Simulation summary

With DFT (PBEsol), we obtain for magnesium metagermanate (space group R32, rhombohedral) a bulk modulus of 185 GPa. Experimentally, MgGeO3 (ilmenite, R-3) has a bulk modulus of 187 GPa (cubic-anvil XRD).
Calculations on LaAuPdGe2 (space group I-4m2, tetragonal) with MACE-MPA-0 (machine-learned potential) yield a bulk modulus of 90 GPa.